* reaction Rh(acac)(cod)* → Rh(acac)* + cod* on Rh(111) precovered with 5.7 NH per nm², 1.57 nm² cell, acac: acetylacetonate, cod: 1,5-cyclooctadiene: optB88-vdW//rev-vdW-DF2 (remark: the same calculation in rev-vdW-DF2 missed its lab check on clean surfaces' barriers; any barrier to entering the layer is left out; only an estimate, as no saddle converged) transition-state energy referenced to the vapour-phase reactant 0.32 eV
* the reaction Cu(P(CH3)3)(Cp)* → Cu(Cp)* + P(CH3)3* on Al-terminated θ-CuAl2(001) precovered with 15.9 Al per nm², 1.83 nm² cell: r2SCAN+rVV10//rev-vdW-DF2 (remark: the same calculation in rev-vdW-DF2 missed its lab check on clean surfaces' barriers) transition-state energy referenced to the vapour-phase reactant -1.54 eV, transition-state energy relative to that on the clean surface, both referenced to the gas phase -0.15 eV
* reaction SiHCl3* → SiHCl2* + Cl* on Si-terminated MnP-type RhSi(011) (axes b < a < c) precovered with 7.6 Cl per nm², 1.58 nm² surface supercell: RPBE//rev-vdW-DF2 (remark: the layer rearranges into a higher form than its reference, and a lower one may exist) transition-state energy referenced to the vapour-phase reactant 3.58 eV
* dissociation of adsorbed NH3 into adsorbed NH2 and H on PF3-precovered Ru(0001) (2.9 PF3 per nm²), 1.02 nm² surface supercell: optB88-vdW//rev-vdW-DF2 (remark: the same calculation in rev-vdW-DF2 missed its lab check on clean surfaces' barriers; any barrier to entering the layer is left out) transition-state energy referenced to the vapour-phase reactant -0.05 eV
* Al(Me-amd)I2(ads) → AlI2(ads) + Me-amd(ads) on Al-terminated NiAl(100), Me-amd: N,N'-dimethylacetamidinate: rev-vdW-DF2 (remark: this method missed its lab check; the surface itself rearranges; only an estimate, as no saddle converged; further bonds break past the saddle) transition-state energy referenced to the vapour-phase reactant -2.64 eV
* the reaction MoBr4* → MoBr3* + Br* on Mo(110) precovered with 3.6 C2H5 per nm², 1.12 nm² cell: rev-vdW-DF2 (remark: this method missed its lab check on clean surfaces' barriers; the saddle has no imaginary mode on a rigid slab; an earlier saddle may be higher; further bonds break past the saddle) transition-state energy referenced to the vapour-phase reactant -4.64 eV
* reaction Ni(iPr-dad)2* → Ni(CH3CH(CH3)NCHCHNC(CH3)CH3)(iPr-dad)* + H* on Ni/Si-terminated NiSi(111) precovered with 3.9 Cl per nm², 1.54 nm² cell, iPr-dad: 1,4-diisopropyl-1,4-diazabutadiene: rev-vdW-DF2 (remark: this method missed its lab check on clean surfaces' barriers; the layer rearranges into a higher form than its reference, and a lower one may exist; the search may have missed a lower arrangement of the layer; any barrier to entering the layer is left out) transition-state energy referenced to the vapour-phase reactant -0.77 eV
* cleavage reaction N2H4(a) → 2 NH2(a) on the CH2CHCH2-covered Ir(111) facet (2.9 CH2CHCH2 per square nanometre), 1.03 nm² surface supercell: rev-vdW-DF2 (remark: this method missed its lab check on clean surfaces' barriers; the layer rearranges into a higher form than its reference, and a lower one may exist; any barrier to entering the layer is left out) transition-state energy referenced to the vapour-phase reactant -0.95 eV
* Co(CO)4* dissociation to Co(CO)3* + CO* on Si-precovered CoSi(100) (Co/Si termination, 13.7 Si adatoms nm⁻²), 1.17 nm² surface supercell: optB88-vdW//rev-vdW-DF2 (remark: the same calculation in rev-vdW-DF2 missed its lab check on clean surfaces' barriers; the saddle has no imaginary mode on a rigid slab; the surface itself rearranges) transition-state energy referenced to the vapour-phase reactant -2.03 eV
* cleavage of MoBr4* into MoBr3* + Br* on a Mo3Si(110) slab terminated by Si and pre-covered by 3.7 N(CH3)2 per nm², 1.35 nm² surface supercell: r2SCAN+rVV10//rev-vdW-DF2 (remark: the same calculation in rev-vdW-DF2 missed its lab check on clean surfaces' barriers; the layer rearranges into a higher form than its reference, and a lower one may exist; the search may have missed a lower arrangement of the layer; any barrier to entering the layer is left out) transition-state energy referenced to the vapour-phase reactant -2.01 eV
* elementary step Si3H8(ads) → SiH3SiH2SiH2(ads) + H(ads) on CH2CHCH2-precovered (2.9 nm⁻²) δ-Ni2Si(100) with Ni termination, indexed in the b < a < c setting, 1.05 nm² surface supercell: r2SCAN+rVV10//rev-vdW-DF2 (remark: the same calculation in rev-vdW-DF2 missed its lab check on clean surfaces' barriers; the layer rearranges into a higher form than its reference, and a lower one may exist) transition-state energy referenced to the vapour-phase reactant -2.22 eV, transition-state energy relative to that on the clean surface, both referenced to the gas phase 1.70 eV
* dissociation of cyclo[CH2CH2CH2CH2CH2]* into cyclo[CH2CH2CH2CH2CH]* and H* on Sc/Si-terminated ScSi(010) (c < a < b setting): RPBE//rev-vdW-DF2 transition-state energy referenced to the vapour-phase reactant 1.43 eV